DFT results

compound & theory & W$_{sep}$ [J/m2] & minimum interfacial distance [Å] & interface dipole potential [eV] \\
\hline
P63/mmc InSe(0001) on R-3m NaYS2(0001) & r²SCAN+rVV10 & 0.29 & 3.14 & 0.77 \\